Relaxed structures from a DFT study of an As vacancy near the interface of HfO2 on Ga-terminated GaAs(001)

They can include metastable forms and reference structures, such as a clean host or a free molecule. Learned potentials proposed many of the starting structures, and made any amorphous part.

A periodic cell (As79Ga96H4Hf76O174, net moment 1 μB), relaxed in HSE06:
429
Lattice="11.3358 11.3358 0 -11.3358 11.3358 0 0.2078 -0.655 27.7449" pbc="T T T"
Ga -5.825 8.312 0.237
Ga 5.517 8.304 0.238
Ga -7.964 10.861 0.218
Ga 3.378 10.852 0.217
Ga -3.032 11.692 0.235
Ga 8.302 11.689 0.242
Ga -0.27 3.047 0.376
Ga -5.417 14.015 0.44
Ga 5.917 14.006 0.445
Ga -0.272 14.384 0.373
Ga 2.522 5.534 0.46
Ga 2.511 16.873 0.461
Ga 0.418 8.148 0.584
Ga 0.399 19.487 0.582
Ga -2.637 5.572 0.779
Ga -2.648 16.906 0.774
As -4.141 9.768 1.534
As 7.191 9.759 1.548
As -6.982 12.616 1.669
As 4.364 12.592 1.684
As 4.219 6.872 1.757
As -9.663 9.818 1.765
As 1.695 9.807 1.775
As -1.396 12.703 1.751
As 9.934 12.706 1.753
As 4.208 18.22 1.753
As 1.352 4.059 1.904
As 1.344 15.396 1.908
As -4.177 15.477 1.949
As 7.157 15.48 1.944
As -1.192 7.027 2.023
As -1.215 18.365 2.022
Ga 5.804 11.128 3.117
Ga -11.214 11.244 3.086
Ga -5.526 11.166 3.078
Ga 0.137 11.242 3.079
Ga -5.638 5.601 3.223
Ga -2.738 8.519 3.169
Ga 8.578 8.51 3.193
Ga -8.406 13.996 3.169
Ga 2.932 13.988 3.155
Ga -5.64 16.919 3.242
Ga -2.749 2.711 3.297
Ga 2.928 8.325 3.267
Ga -2.74 14.047 3.298
Ga 2.912 19.678 3.254
Ga 0.121 5.54 3.415
Ga 0.095 16.878 3.411
As -4.171 7.04 4.57
As 4.389 9.73 4.641
As -6.975 9.814 4.574
As -1.276 9.873 4.581
As -9.842 12.619 4.589
As -4.171 12.582 4.604
As 1.52 12.604 4.585
As 7.156 12.581 4.611
As -7.022 15.451 4.622
As 4.311 15.462 4.598
As -4.175 18.347 4.604
As -1.294 21.211 4.59
As -1.361 4.127 4.722
As -1.363 15.455 4.739
As 1.54 18.31 4.732
As 1.569 6.957 4.753
Ga -2.804 5.595 6.039
Ga -5.575 8.425 6.018
Ga 0.091 8.418 6.039
Ga -8.415 11.216 6.019
Ga -2.705 11.242 6.032
Ga 2.936 11.173 6.01
Ga 8.599 11.226 6.046
Ga -5.566 14.032 6.018
Ga 0.134 14.029 6.04
Ga 5.756 14.049 6.002
Ga 0.077 19.764 6.048
Ga 0.095 2.686 6.055
Ga 2.973 5.527 6.143
Ga 5.749 8.289 6.145
Ga -2.81 16.915 6.082
Ga 2.961 16.881 6.09
As -1.365 7.013 7.426
As -4.159 9.84 7.42
As 7.175 9.794 7.449
As 4.347 12.628 7.405
As -7.015 12.673 7.429
As -1.344 18.33 7.44
As -1.333 1.304 7.481
As 1.506 4.103 7.461
As -4.194 4.151 7.464
As -6.967 7.006 7.469
As -9.837 9.828 7.479
As 1.533 9.78 7.489
As -1.265 12.623 7.461
As -4.186 15.443 7.505
As 1.527 15.456 7.452
As 4.436 6.769 7.677
Ga 0.032 5.525 8.78
Ga -2.783 8.42 8.842
Ga 5.762 11.236 8.841
Ga -5.565 11.283 8.822
Ga 2.98 14.06 8.834
Ga 0.09 16.893 8.821
Ga 0.08 -0.092 8.916
Ga -2.754 2.73 8.885
Ga 3.046 2.852 8.925
Ga -5.58 5.592 8.908
Ga 2.979 8.341 8.884
Ga -8.401 8.417 8.896
Ga 8.564 8.377 8.861
Ga 0.114 11.214 8.913
Ga -2.678 14.046 8.856
Ga -5.588 16.495 9.297
As 1.582 1.377 10.232
As 1.43 6.936 10.207
As 1.515 18.262 10.249
As -1.351 4.193 10.287
As -4.173 7.047 10.31
As 7.179 6.973 10.316
As 4.368 9.83 10.281
As 9.935 9.81 10.287
As -6.97 9.888 10.271
As -1.442 9.861 10.273
As 7.162 12.629 10.292
As -4.186 12.72 10.251
As 1.585 12.668 10.257
As -1.304 15.532 10.291
As 4.337 15.485 10.294
Ga -5.572 14.527 11.276
Ga 0.17 2.789 11.601
Ga -0.05 8.355 11.58
Ga 0.227 14.153 11.624
Ga 0.067 19.698 11.583
Ga -2.759 5.628 11.708
Ga -5.582 8.498 11.731
Ga 5.801 8.454 11.708
Ga 2.975 11.269 11.7
Ga -8.33 11.373 11.693
Ga 5.769 14.074 11.693
Ga 2.904 16.867 11.74
Ga -2.666 17.015 11.739
Ga -2.899 11.25 11.768
Ga 8.476 11.157 11.775
Ga 2.603 5.719 11.931
As 1.487 9.705 12.85
As -1.253 1.34 12.89
As -9.772 9.762 12.863
As -1.233 12.708 12.877
As -6.875 13.008 12.916
As -6.986 7.014 13.047
As 4.357 6.965 12.997
As -4.166 4.219 13.122
As -4.133 15.609 13.082
As -1.439 7.067 13.174
As 4.379 12.71 13.175
As -1.308 18.403 13.185
As 1.412 4.112 13.296
As 7.054 9.788 13.349
As -4.337 9.89 13.324
As 1.532 15.464 13.261
Ga -0.19 10.897 14.062
Ga 11.171 10.88 14.062
Ga -2.709 14.021 14.227
Ga -2.733 2.632 14.252
Ga 2.773 8.284 14.347
Ga -8.528 8.317 14.394
Ga 5.609 5.484 14.478
Ga 0.191 5.919 14.546
Ga -5.346 11.874 14.549
Ga 5.584 16.84 14.49
Ga 0.303 17.197 14.521
Ga 3.287 3.033 14.581
Ga 8.709 8.507 14.71
Ga -2.718 8.577 14.697
Ga 6.012 11.665 14.68
Ga 3.275 14.339 14.65
O -1.542 9.978 14.946
O -3.693 12.629 14.875
O 7.6 12.596 14.912
O 9.813 9.97 14.955
O 1.642 6.979 15.076
O 1.675 18.334 15.092
O 4.283 4.434 15.289
O 4.301 15.742 15.315
H 3.462 9.233 15.355
H -7.951 9.282 15.462
O -10.787 11.226 15.731
O 0.545 11.226 15.725
O -2.3 2.979 16.048
O -2.294 14.351 16.037
O -8.251 13.361 16.058
O -5.38 6.095 16.201
O 5.942 6.118 16.179
O 3.119 13.376 16.172
O -0.302 5.49 16.295
O -0.226 16.793 16.273
O -3.117 7.836 16.373
O 8.233 7.812 16.387
O -5.545 12.309 16.377
O -0.402 8.151 16.486
O 5.822 12.188 16.474
O -0.409 19.477 16.505
O -5.819 9.127 16.838
O 5.506 9.129 16.858
Hf -0.878 10.206 16.947
Hf 10.48 10.205 16.955
Hf -9.682 12.294 16.99
Hf 1.652 12.264 17.014
Hf -3.514 12.824 16.984
Hf 7.823 12.795 17.019
O 0.772 2.811 17.119
O -8.018 11.149 17.14
O 3.318 11.124 17.149
O 0.775 14.117 17.134
Hf 4.229 5.278 17.244
Hf 1.438 7.053 17.15
O 3.495 7.292 17.177
O -2.594 11.175 17.191
O 8.758 11.153 17.215
Hf 1.448 18.37 17.153
O 3.512 18.606 17.191
Hf -0.946 3.832 17.296
Hf -0.923 15.18 17.282
Hf 4.243 16.593 17.271
Hf -4.941 7.579 17.519
Hf 6.406 7.583 17.514
O 2.204 5.17 17.626
O 2.216 16.487 17.641
O 1.719 9.007 17.805
O 1.727 20.332 17.802
Hf -1.594 7.326 17.857
Hf -7.514 9.366 17.867
Hf 3.813 9.357 17.912
Hf -6.788 12.725 17.92
Hf -1.588 18.681 17.895
Hf 4.545 12.713 17.951
O 0.038 0.316 18.178
O 0.029 11.632 18.179
O -7.27 14.812 18.212
O -2.076 5.317 18.321
O 4.076 14.805 18.27
O -2.057 16.662 18.31
O -2.181 2.349 18.57
O -4.796 13.277 18.616
O 6.54 13.283 18.644
O -2.184 13.69 18.559
O -5.978 6.048 18.731
O 5.348 6.054 18.711
O -1.042 9.163 18.723
O -1.018 20.509 18.744
Hf 1.984 3.569 18.836
Hf 1.993 14.887 18.85
O 0.215 6.963 18.855
O -3.404 7.783 18.903
O 7.928 7.804 18.916
O -8.847 12.891 18.916
O 2.481 12.861 18.949
O 0.225 18.292 18.867
O -6.427 11.132 19.124
O -0.077 3.853 19.194
O 4.893 11.127 19.16
O -0.073 15.182 19.194
O -6.303 8.44 19.355
O 5.042 8.437 19.377
Hf 0.869 8.968 19.665
Hf 0.895 20.299 19.67
Hf -0.742 1.138 19.849
Hf -0.741 12.485 19.842
O 2.542 7.314 20.066
O -8.614 10.077 20.061
O 2.714 10.061 20.064
O 2.543 18.659 20.077
Hf -1.719 4.702 20.203
Hf -1.715 16.036 20.193
Hf -3.68 13.454 20.278
Hf 7.655 13.454 20.302
O -2.498 11.794 20.423
O 8.833 11.79 20.436
Hf -6.815 6.748 20.543
Hf 4.518 6.738 20.538
O 2.285 4.585 20.578
O 2.281 15.919 20.585
O 0.216 10.748 20.668
O 0.225 22.081 20.673
O -3.624 4.106 20.849
Hf -3.409 8.042 20.844
Hf -6.464 9.98 20.785
Hf 4.87 9.97 20.815
O -3.625 15.441 20.832
Hf 7.919 8.04 20.86
O 0.799 1.872 21.051
O -1.603 2.747 21.086
O -2.077 6.526 21.122
O 0.798 13.208 21.055
O -1.603 14.085 21.082
O -2.076 17.863 21.111
Hf -9.051 11.749 21.172
Hf 2.288 11.751 21.161
O 5.032 4.74 21.311
O -4.556 9.694 21.263
O 6.773 9.687 21.303
O 5.031 16.088 21.319
O -4.883 6.794 21.358
O 6.445 6.784 21.356
O -0.184 5.085 21.544
Hf 1.449 6.388 21.496
O 0.455 8.179 21.519
O -0.188 16.421 21.543
Hf 1.447 17.723 21.498
O 0.456 19.513 21.523
O -2.087 9.386 21.628
O 9.246 9.386 21.635
O -7.856 13.504 21.727
O 3.486 13.508 21.726
O -4.594 12.494 21.785
O 6.739 12.491 21.807
O -6.94 8.34 21.959
O 4.384 8.328 21.965
O -7.182 11.256 22.132
O 4.144 11.256 22.145
Hf 3.393 4.055 22.236
Hf 3.394 15.394 22.239
Hf -3.265 10.954 22.256
Hf 8.074 10.953 22.274
Hf -0.069 3.127 22.45
Hf -4.656 4.959 22.437
O 3.225 6.206 22.437
Hf -0.07 14.465 22.449
Hf -4.656 16.285 22.431
O 3.225 17.549 22.44
Hf -0.273 9.847 22.632
Hf -0.273 21.179 22.633
O -9.72 10.732 22.771
O 1.612 10.735 22.767
Hf -1.303 6.307 23.103
Hf -1.304 17.642 23.099
O 1.636 3.882 23.231
O -1.447 11.501 23.175
O 9.895 11.504 23.174
O 1.636 15.219 23.232
O -3.362 17.588 23.343
O -3.361 6.253 23.354
Hf -6.628 12.789 23.397
Hf 4.709 12.792 23.4
O -1.425 4.24 23.548
O 0.682 6.43 23.532
O -1.427 15.575 23.546
O 0.68 17.764 23.532
O -4.979 14.371 23.577
O 6.356 14.377 23.586
O -1.232 8.317 23.742
O -1.233 19.65 23.742
Hf -7.189 7.637 23.857
Hf 4.149 7.631 23.86
O 0.33 1.97 24.026
O 0.33 13.307 24.025
O -5.764 5.623 24.065
O 5.573 5.621 24.058
O -3.724 10.265 24.055
O 7.637 10.266 24.082
O 3.904 3.398 24.201
O 3.903 14.736 24.205
O -6.993 9.768 24.429
O 4.347 9.763 24.431
O -8.356 12.433 24.503
O 2.98 12.435 24.507
O -5.319 7.985 24.596
O 6.025 7.986 24.583
O 2.301 8.289 24.555
O 2.298 19.626 24.555
Hf -8.926 10.375 24.72
Hf 2.414 10.374 24.716
O 0.164 10.218 24.788
O 0.161 21.553 24.787
O -5.45 12.048 24.856
O 5.888 12.045 24.855
Hf -0.785 0.703 25.147
Hf 1.918 2.909 25.085
Hf -0.783 12.039 25.144
Hf 1.916 14.246 25.085
O 3.346 6.118 25.23
O 3.345 17.459 25.236
O -2.2 2.151 25.308
O -1.71 6.274 25.295
Hf -3.944 6.523 25.3
Hf 6.16 9.849 25.295
Hf -5.18 9.853 25.291
O -2.199 13.487 25.307
Hf -4.211 13.683 25.335
Hf 7.124 13.684 25.34
O -1.716 17.608 25.289
Hf -3.945 17.857 25.293
Hf 1.399 6.555 25.423
Hf 1.397 17.892 25.424
O -3.573 4.387 25.532
O -3.576 15.721 25.52
Hf -1.485 4.238 25.574
O 0.612 4.561 25.583
Hf -1.431 8.78 25.642
Hf -1.486 15.575 25.572
O 0.609 15.898 25.582
Hf -1.441 20.118 25.64
Hf 4.749 4.688 25.692
Hf 4.747 16.027 25.697
O -3.344 8.346 26.117
O 7.986 8.34 26.124
O 0.513 1.787 26.459
O -1.769 10.664 26.468
O 9.569 10.663 26.476
O 0.513 13.124 26.458
O 0.09 7.901 26.568
O -8.854 10.626 26.632
O 2.49 10.619 26.63
O 0.08 19.236 26.563
O 3.094 3.868 26.659
O -5.48 6.224 26.71
O 5.854 6.224 26.703
O -5.603 14.397 26.651
O 5.728 14.392 26.657
O 3.09 15.208 26.662
O -6.255 9.261 27.185
O 5.09 9.254 27.184
O -4.025 12.26 27.219
O 7.309 12.254 27.221
H -3.092 5.917 27.507
O 1.778 6.291 27.522
H -3.102 17.242 27.494
O 1.762 17.627 27.525
O -1.299 3.725 27.58
O -1.303 15.061 27.579

A periodic cell (As79Ga96H4Hf76O174, charge -1), relaxed in HSE06:
429
Lattice="11.3358 11.3358 0 -11.3358 11.3358 0 0.2078 -0.655 27.7449" pbc="T T T"
Ga -5.818 8.309 0.238
Ga 5.517 8.303 0.243
Ga 3.377 10.847 0.222
Ga -7.961 10.856 0.222
Ga -3.029 11.687 0.236
Ga 8.304 11.689 0.244
Ga -0.262 3.044 0.379
Ga -5.414 14.011 0.444
Ga -0.269 14.376 0.374
Ga 2.526 5.53 0.463
Ga 5.93 14.008 0.452
Ga 2.518 16.866 0.456
Ga 0.424 8.141 0.589
Ga 0.405 19.483 0.581
Ga -2.624 5.566 0.789
Ga -2.646 16.9 0.778
As -4.131 9.76 1.535
As 7.193 9.762 1.545
As -6.975 12.609 1.673
As 4.365 12.596 1.68
As 4.221 18.199 1.743
As -1.395 1.366 1.754
As 4.224 6.868 1.761
As -9.657 9.811 1.767
As 1.702 9.794 1.786
As -1.392 12.694 1.751
As 1.361 4.053 1.908
As 1.351 15.39 1.9
As -4.151 4.13 1.96
As -1.176 7.015 2.037
As -4.175 15.473 1.953
As -1.211 18.365 2.019
Ga 5.808 11.136 3.112
Ga -11.209 11.243 3.091
Ga -5.518 11.157 3.082
Ga 0.142 11.232 3.084
Ga -5.624 5.584 3.224
Ga -2.729 8.509 3.174
Ga 8.581 8.512 3.191
Ga -8.396 13.99 3.18
Ga 2.933 13.985 3.16
Ga 2.92 19.651 3.239
Ga -2.711 2.708 3.327
Ga 2.936 8.31 3.287
Ga -2.737 14.038 3.301
Ga -5.636 16.917 3.251
Ga 0.139 5.53 3.435
Ga 0.102 16.871 3.401
As -4.149 7.013 4.569
As 7.163 7.022 4.599
As 4.392 9.746 4.635
As -6.962 9.774 4.55
As -1.267 9.862 4.585
As -9.833 12.61 4.593
As -4.168 12.576 4.609
As 1.515 12.605 4.588
As 7.163 12.583 4.611
As -7.016 15.447 4.63
As 4.314 15.457 4.6
As -1.291 21.208 4.589
As -1.356 15.456 4.726
As 1.542 18.3 4.724
As -1.304 4.105 4.77
As 1.59 6.931 4.786
Ga -5.566 8.392 6.008
Ga 0.103 8.406 6.049
Ga -8.411 11.165 5.98
Ga -2.701 11.232 6.033
Ga 2.934 11.178 6.014
Ga 8.61 11.235 6.045
Ga -5.567 14.026 6.034
Ga 0.12 14.027 6.046
Ga 5.762 14.048 6.008
Ga 0.076 19.749 6.046
Ga 0.186 2.692 6.136
Ga -2.772 5.581 6.052
Ga 5.753 8.315 6.138
Ga -2.809 16.909 6.065
Ga 2.956 16.873 6.093
Ga 2.998 5.5 6.197
As -1.321 6.981 7.448
As -4.134 9.788 7.397
As 7.186 9.808 7.447
As -7.015 12.587 7.371
As 4.347 12.632 7.409
As -1.351 18.327 7.434
As -1.318 1.302 7.484
As -4.184 4.147 7.469
As -6.97 6.996 7.47
As -9.841 9.811 7.47
As 1.523 9.795 7.494
As -1.294 12.639 7.47
As -4.202 15.488 7.489
As 1.515 15.455 7.455
As 1.655 4.025 7.603
As 4.458 6.818 7.67
Ga 0.102 5.49 8.801
Ga -2.757 8.399 8.845
Ga -5.547 11.232 8.776
Ga 5.768 11.241 8.844
Ga 2.971 14.062 8.837
Ga 0.066 16.884 8.829
Ga 0.057 -0.129 8.917
Ga -2.738 2.728 8.89
Ga -5.577 5.588 8.908
Ga -8.407 8.411 8.901
Ga 2.982 8.362 8.884
Ga 8.579 8.396 8.864
Ga 0.092 11.229 8.913
Ga -2.732 14.069 8.854
Ga -8.151 13.957 9.095
Ga -5.525 16.644 9.324
As 1.433 6.968 10.228
As -4.314 12.779 10.203
As 1.504 18.249 10.246
As 1.522 1.282 10.254
As -1.336 4.192 10.291
As -4.172 7.046 10.309
As 4.365 9.848 10.287
As 9.937 9.802 10.297
As -6.985 9.891 10.265
As -1.483 9.904 10.278
As 7.17 12.633 10.295
As 1.568 12.679 10.259
As -1.342 15.539 10.297
As 4.335 15.485 10.296
As 7.237 7.043 10.355
Ga -6.18 14.474 10.668
Ga 0.182 2.782 11.601
Ga -0.072 8.397 11.58
Ga 0.189 14.154 11.62
Ga 0.049 19.669 11.592
Ga -2.753 5.632 11.704
Ga -5.594 8.506 11.719
Ga 5.793 8.473 11.72
Ga -2.977 11.33 11.749
Ga 2.963 11.282 11.699
Ga -8.351 11.352 11.745
Ga 5.771 14.076 11.693
Ga 2.893 16.862 11.744
Ga 8.483 11.16 11.78
Ga -2.729 16.967 11.805
Ga 2.603 5.798 11.995
As -1.246 1.342 12.901
As -9.787 9.721 12.876
As 1.47 9.732 12.86
As -1.289 12.744 12.885
As -6.887 13.037 12.866
As -6.986 7.011 13.043
As -4.262 15.516 12.981
As -4.161 4.222 13.12
As 4.385 6.992 13.055
As -1.449 7.084 13.171
As 4.377 12.715 13.175
As -1.324 18.378 13.193
As 1.423 4.123 13.295
As -4.363 9.915 13.312
As 1.516 15.459 13.262
As 7.056 9.8 13.357
Ga -0.225 10.934 14.048
Ga 11.17 10.869 14.063
Ga -2.772 14.107 14.223
Ga -2.73 2.636 14.253
Ga -8.532 8.3 14.4
Ga 2.766 8.308 14.354
Ga 5.68 5.447 14.483
Ga 0.183 5.926 14.535
Ga -5.359 11.927 14.514
Ga 5.582 16.838 14.486
Ga 0.294 17.194 14.531
Ga 3.311 3.025 14.577
Ga 3.267 14.343 14.646
Ga 8.71 8.5 14.704
Ga -2.741 8.598 14.682
Ga 6.011 11.667 14.68
O -1.553 9.985 14.942
O -3.695 12.65 14.869
O 7.59 12.613 14.92
O 9.808 9.969 14.962
O 1.633 6.99 15.07
O 1.681 18.312 15.106
O 4.295 4.438 15.292
O 4.3 15.74 15.315
H 3.401 9.271 15.388
H -7.956 9.265 15.473
O -10.792 11.229 15.732
O 0.524 11.251 15.716
O -2.31 14.366 16.049
O -2.303 2.987 16.052
O -8.249 13.383 16.08
O -5.378 6.091 16.199
O 5.953 6.113 16.195
O 3.114 13.38 16.173
O -0.311 5.502 16.291
O -0.235 16.803 16.292
O -3.121 7.845 16.364
O 8.24 7.817 16.392
O -5.557 12.332 16.361
O -0.403 8.162 16.482
O 5.818 12.187 16.477
O -0.397 19.482 16.51
O -5.816 9.128 16.83
O 5.508 9.125 16.852
Hf -0.888 10.215 16.937
Hf 10.475 10.208 16.955
Hf -9.687 12.301 16.986
Hf 1.644 12.268 17.009
Hf -3.525 12.831 16.968
Hf 7.817 12.802 17.02
O 0.763 2.816 17.116
Hf 1.435 7.057 17.14
O -8.026 11.154 17.131
O 0.769 14.121 17.137
Hf 4.229 5.282 17.232
O 3.492 7.294 17.169
O 3.31 11.127 17.152
O -2.601 11.184 17.188
O 8.755 11.163 17.22
Hf 1.454 18.371 17.16
O 3.518 18.602 17.194
Hf -0.949 3.843 17.292
Hf -0.933 15.181 17.285
Hf 4.244 16.592 17.27
Hf -4.94 7.578 17.511
Hf 6.412 7.58 17.512
O 2.199 5.174 17.617
O 2.217 16.487 17.645
Hf -1.596 7.332 17.845
O 1.719 9.007 17.805
O 1.735 20.331 17.809
Hf -7.508 9.374 17.855
Hf 3.815 9.354 17.898
Hf -6.795 12.736 17.905
Hf 4.539 12.714 17.949
Hf -1.582 18.678 17.891
O 0.037 0.319 18.18
O 0.027 11.633 18.179
O -7.271 14.822 18.218
O -2.079 5.324 18.32
O 4.073 14.804 18.273
O -2.06 16.663 18.319
O -2.186 2.357 18.577
O -4.804 13.278 18.611
O 6.536 13.287 18.646
O -2.19 13.693 18.567
O -5.975 6.046 18.731
O 5.343 6.058 18.714
O -1.047 9.168 18.717
O -1.019 20.51 18.744
Hf 1.985 3.575 18.828
O 0.211 6.969 18.85
Hf 1.988 14.887 18.849
O -3.405 7.783 18.897
O 7.932 7.799 18.919
O -8.853 12.897 18.913
O 0.227 18.294 18.877
O 2.475 12.862 18.95
O -6.435 11.128 19.107
O -0.079 3.859 19.193
O 4.89 11.131 19.159
O -0.077 15.177 19.2
O -6.305 8.441 19.35
O 5.037 8.44 19.373
Hf 0.862 8.97 19.658
Hf 0.893 20.303 19.67
Hf -0.743 1.143 19.849
Hf -0.744 12.49 19.84
O 2.542 7.312 20.066
O -8.618 10.081 20.068
O 2.71 10.062 20.066
O 2.545 18.658 20.077
Hf -1.719 4.706 20.2
Hf -1.717 16.035 20.198
Hf -3.684 13.454 20.268
Hf 7.654 13.457 20.301
O -2.499 11.796 20.422
O 8.832 11.795 20.438
Hf 4.518 6.738 20.533
Hf -6.814 6.751 20.538
O 2.283 4.585 20.578
O 2.277 15.919 20.587
O 0.212 10.749 20.668
O 0.221 22.084 20.676
O -3.625 4.109 20.847
Hf -3.409 8.044 20.837
Hf -6.467 9.984 20.775
Hf 4.866 9.97 20.81
O -3.629 15.44 20.832
Hf 7.92 8.039 20.86
O 0.796 1.874 21.054
O -1.603 2.751 21.089
O -2.078 6.528 21.121
O 0.796 13.208 21.057
O -1.605 14.085 21.09
O -2.078 17.861 21.119
Hf -9.053 11.752 21.174
Hf 2.286 11.751 21.159
O 5.032 4.74 21.313
O -4.557 9.697 21.252
O 6.772 9.689 21.295
O 5.031 16.09 21.318
O -4.882 6.796 21.357
O 6.445 6.785 21.357
O -0.185 5.089 21.545
Hf 1.449 6.391 21.495
O 0.454 8.18 21.516
O -0.188 16.422 21.547
Hf 1.446 17.725 21.496
O 0.46 19.518 21.526
O -2.089 9.386 21.626
O 9.245 9.387 21.636
O -7.858 13.504 21.727
O 3.487 13.508 21.725
O -4.599 12.494 21.781
O 6.736 12.493 21.808
O -6.938 8.344 21.955
O 4.385 8.328 21.964
O -7.181 11.258 22.129
O 4.143 11.256 22.143
Hf 3.391 4.057 22.234
Hf 3.393 15.396 22.237
Hf -3.268 10.956 22.25
Hf 8.071 10.953 22.271
Hf -4.656 4.962 22.435
O 3.223 6.206 22.439
Hf -0.07 14.465 22.45
Hf -4.656 16.285 22.431
O 3.224 17.55 22.439
Hf -0.07 3.131 22.451
Hf -0.274 9.848 22.629
Hf -0.273 21.181 22.633
O -9.722 10.735 22.773
O 1.611 10.734 22.767
Hf -1.302 6.309 23.102
Hf -1.304 17.64 23.103
O 1.637 3.883 23.233
O -1.45 11.498 23.176
O 9.891 11.503 23.179
O 1.638 15.218 23.234
O -3.362 17.587 23.347
O -3.359 6.252 23.353
Hf -6.624 12.79 23.393
Hf 4.712 12.793 23.396
O 0.682 6.433 23.533
O 0.682 17.765 23.533
O -1.423 4.243 23.552
O -4.977 14.37 23.578
O 6.361 14.378 23.587
O -1.426 15.574 23.55
O -1.233 8.319 23.741
O -1.233 19.651 23.743
Hf -7.189 7.64 23.852
Hf 4.149 7.63 23.859
O 0.329 1.97 24.026
O -3.731 10.266 24.048
O 0.33 13.304 24.023
O -5.762 5.623 24.063
O 5.574 5.62 24.059
O 7.628 10.266 24.077
O 3.906 3.398 24.199
O 3.907 14.734 24.201
O -6.992 9.769 24.427
O 4.347 9.764 24.43
O -8.355 12.433 24.501
O 2.981 12.433 24.506
O -5.319 7.986 24.592
O 6.024 7.985 24.588
O 2.303 8.288 24.556
O 2.3 19.626 24.554
Hf -8.925 10.376 24.721
Hf 2.413 10.374 24.716
O 0.165 10.216 24.788
O 0.162 21.554 24.789
O -5.452 12.049 24.857
O 5.887 12.048 24.857
Hf -0.784 0.704 25.149
Hf 1.919 2.908 25.085
Hf -0.784 12.036 25.143
Hf 1.919 14.242 25.083
O 3.347 6.117 25.23
O 3.349 17.459 25.234
O -2.198 2.153 25.311
O -1.709 6.279 25.296
Hf -3.943 6.525 25.297
Hf 6.157 9.849 25.296
Hf -5.18 9.853 25.29
O -2.198 13.486 25.308
Hf -4.21 13.682 25.337
Hf 7.125 13.685 25.343
O -1.714 17.607 25.292
Hf -3.944 17.855 25.296
Hf 1.402 6.553 25.425
Hf 1.4 17.889 25.424
O -3.571 4.389 25.532
O -3.576 15.719 25.521
Hf -1.484 4.242 25.577
O 0.613 4.561 25.583
Hf -1.427 8.775 25.642
Hf -1.485 15.573 25.576
O 0.609 15.896 25.583
Hf -1.436 20.117 25.641
Hf 4.75 4.686 25.692
Hf 4.75 16.026 25.695
O -3.343 8.347 26.112
O 7.991 8.339 26.122
O 0.518 1.785 26.459
O -1.769 10.661 26.464
O 9.571 10.663 26.476
O 0.515 13.12 26.455
O 0.093 7.898 26.573
O -8.847 10.626 26.633
O 2.49 10.614 26.632
O 0.086 19.234 26.561
O 3.095 3.867 26.658
O -5.475 6.224 26.706
O 5.855 6.222 26.705
O -5.602 14.395 26.653
O 5.736 14.397 26.664
O 3.092 15.203 26.654
O -6.252 9.256 27.184
O 5.088 9.251 27.183
O -4.022 12.257 27.218
O 7.312 12.254 27.22
H -3.081 5.908 27.515
O 1.782 6.286 27.522
H -3.096 17.233 27.49
O 1.769 17.623 27.524
O -1.291 3.722 27.58
O -1.301 15.055 27.581
